First-principles data

Crystal	System	Theory	Remark	Hafnium 6s content of the orbital vacated by vertical electron removal [%]	Hafnium 5d content of the orbital vacated by vertical electron removal [%]	Share of the vertical-ionization hole orbital not accounted for by the isolated atoms' occupied shells [%]	rms radius of the hole orbital for vertical ionization [Å]
gaseous HfMeF	name: fluoro(methyl)hafnium	ωB97M-V//ωB97X-D3(BJ)	the spin-orbit correction may lower a closed shell slightly too much	60	30	7	1.8
gaseous Hf(NMe2)(OH)	name: (dimethylamido)(hydroxo)hafnium	ωB97M-V//ωB97X-D3(BJ)	-	65	28	5	1.9